Q: What does PBEsol on HSE06 geometries give for substitutional platinum on the aluminum site (PtAl) in alpha-alumina (R-3c) (charge -1, spin 1, about C3 symmetry, nucleus: O with 3 Al at 1.81 to 1.95 Å and 1 Pt at 2.22 Å, 2.22 Å from the atom with the most spin, mean of 3 alike)?
A: The isotropic part of the ¹⁷O hyperfine tensor is -39.1 MHz, the A<sub>dip</sub>(¹⁷O) (A∥ = A<sub>iso</sub> + 2A_dip) is -9.72 MHz, the oxygen-17 quadrupole coupling constant (QCC) is 2.07 MHz and the site spin magnetisation (Voronoi-cell integration) is 0.118 electrons.

Task: estimate the DD-PBE0 on HSE06 geometries result for substitutional cobalt on the hafnium site (CoHf) in HfZrO<sub>4</sub> (HZO) (Pc) (polar orthorhombic phase, Hf and Zr in alternate (001) planes, charge -1, spin 2, about C1 symmetry, nucleus: O with 2 Zr at 2.09 to 2.22 Å, 1 Co at 2.22 Å and 1 Hf at 2.23 Å, 2.22 Å from the atom with the most spin).
Answer: isotropic part of the ¹⁷O hyperfine tensor -9.51 MHz, A<sub>dip</sub>(¹⁷O) (A∥ = A<sub>iso</sub> + 2A_dip) -3.68 MHz, oxygen-17 quadrupole coupling constant (QCC) -1.78 MHz and site spin magnetisation (Voronoi-cell integration) 0.081 electrons

Task: estimate the PBEsol on HSE06 geometries result for substitutional aluminum on the zirconium site complexed with substitutional silicon on the zirconium site (AlZr–SiZr) in monoclinic zirconia (P2<sub>1</sub>/c) (charge 0, spin 1/2, about C1 symmetry, nucleus: O with 1 Si at 1.64 Å, 1 Al at 2.00 Å and 1 Zr at 2.23 Å, 4.25 Å from the atom with the most spin) (remark: a lower, rearranged state exists).
Answer: isotropic part of the ¹⁷O hyperfine tensor -3.05 MHz, A<sub>dip</sub>(¹⁷O) (A∥ = A<sub>iso</sub> + 2A_dip) -5.99 MHz, oxygen-17 quadrupole coupling constant (QCC) 2.65 MHz and site spin magnetisation (Voronoi-cell integration) 0.036 electrons

Q: What does PBEsol on HSE06 geometries give for substitutional yttrium on the hafnium site complexed with a lithium interstitial (Y<sub>Hf</sub>–Li<sub>i</sub>) in monoclinic hafnium oxide (charge +1, spin 1/2, about C1 symmetry, nucleus: O with 2 Hf at 2.10 to 2.23 Å and 1 Y at 2.28 Å, with the most spin) (remark: a lower, rearranged state exists)?
A: The isotropic part of the ¹⁷O hyperfine tensor is -17.1 MHz, the A<sub>dip</sub>(¹⁷O) (A∥ = A<sub>iso</sub> + 2A_dip) is -66.6 MHz, the oxygen-17 quadrupole coupling constant (QCC) is -7.32 MHz and the site spin magnetisation (Voronoi-cell integration) is 0.455 electrons.

Task: estimate the DFT-HSE06 result for Ca on Y's site next to N on O's site in cubic Y2O3 (Ia-3) (charge +1, spin 1/2, on the Y site with 6 O at a mean 2.28 Å, about C1 symmetry, nucleus: O with 4 Y at 2.22 to 2.35 Å, 3.01 Å from the atom with the most spin).
Answer: isotropic part of the ¹⁷O hyperfine tensor -1.89 MHz, A<sub>dip</sub>(¹⁷O) (A∥ = A<sub>iso</sub> + 2A_dip) -1.35 MHz, site spin magnetisation (Voronoi-cell integration) 0.007 electrons and p-projected spin magnetization within the atom's PAW sphere 0.005 electrons

Task: estimate the r2SCAN on HSE06 geometries result for substitutional lithium on the gallium site complexed with substitutional tin on the gallium site (LiGa–SnGa) in monoclinic gallium oxide (charge +1, spin 1, on the Ga site with 4 O at a mean 1.84 Å and the Ga site with 6 O at a mean 2.00 Å, about Cs symmetry, nucleus: O with 3 Ga at 1.85 to 1.96 Å, 2.51 Å from the atom with the most spin, mean of 2 alike) (remark: in a test radical the isotropic part was over 25% off the all-electron value).
Answer: isotropic part of the ¹⁷O hyperfine tensor -18.0 MHz and A<sub>dip</sub>(¹⁷O) (A∥ = A<sub>iso</sub> + 2A_dip) -12.4 MHz

Q: What does DFT-HSE06 give for substitutional fluorine on the oxygen site complexed with substitutional phosphorus on the silicon site (FO–PSi) in zircon-type hafnium silicate (charge -1, spin 1/2, about C1 symmetry, nucleus: O with 1 P at 1.70 Å and 2 Hf at 2.11 to 2.16 Å, 1.7 Å from the atom with the most spin) (remark: this charge is never the stable one)?
A: The isotropic part of the ¹⁷O hyperfine tensor is -74.5 MHz, the A<sub>dip</sub>(¹⁷O) (A∥ = A<sub>iso</sub> + 2A_dip) is -18.8 MHz, the oxygen-17 quadrupole coupling constant (QCC) is -3.11 MHz, the nuclear quadrupole coupling asymmetry η is 0.83, the site spin magnetisation (Voronoi-cell integration) is 0.122 electrons and the net s-electron spin within the atom's projector augmented-wave sphere is 0.008 electrons.

Q: What does PBEsol on HSE06 geometries give for substitutional lithium on the magnesium site complexed with a magnesium-site vacancy (LiMg–VMg) in periclase (magnesium oxide) (charge 0, spin 1/2, about C2v symmetry, nucleus: O with 5 Mg at 2.00 to 2.06 Å, 3.07 Å from the atom with the most spin, mean of 2 alike)?
A: The isotropic part of the ¹⁷O hyperfine tensor is -3.95 MHz, the A<sub>dip</sub>(¹⁷O) (A∥ = A<sub>iso</sub> + 2A_dip) is -6.16 MHz, the oxygen-17 quadrupole coupling constant (QCC) is 0.64 MHz and the site spin magnetisation (Voronoi-cell integration) is 0.038 electrons.